DFT results

When a surface Rh atom (bonded to 9 Rh, and to Cl and Si of the adsorbate; 0.1 Å above the adsorbate-free surface's top heavy atom) beside intact adsorbed SiCl2 on bare Rh(111) (coverage 1.01 per nm²) is calculated with r²SCAN+rVV10 (remark: at best metastable, as a reacted form is lower), the shortest bond length Rh-Rh is 2.66 Å, the longest bond length Rh-Rh is 2.76 Å, the bond length Rh-Cl (to the adsorbate) is 2.50 Å and the bond length Rh-Si (to the adsorbate) is 2.78 Å.